First-principles data

Compound, Case, Theory, Remark, Result
the reaction 3 Mo(s) + HCOOH(g) → Mo2C(s) + MoO2(s) + H2(g), -, optB88-vdW//rev-vdW-DF2, not checked against measurements, electronic reaction energy -3.18 eV; reaction free energy with each gas at 1 bar (200 °C) -3.03 eV; reaction free energy with each gas at 1 bar (300 °C) -2.95 eV; reaction free energy with each gas at 1 bar (400 °C) -2.87 eV
alpha-aluminum oxide, "Co at an interstitial site, net spin moment: 0 μB for charge +3, 1 μB for charge +2, metastable defect configuration for charge +2", HSE, such energies were too low in their lab check, vertical emission energy if radiative (electron capture at charge +3) 4.31 eV; vertical photoionization energy (electron release from charge +2) 7.41 eV; vertical emission energy if radiative (hole capture at charge +2) 0.70 eV; vertical photoionization energy (hole release from charge +3) 3.80 eV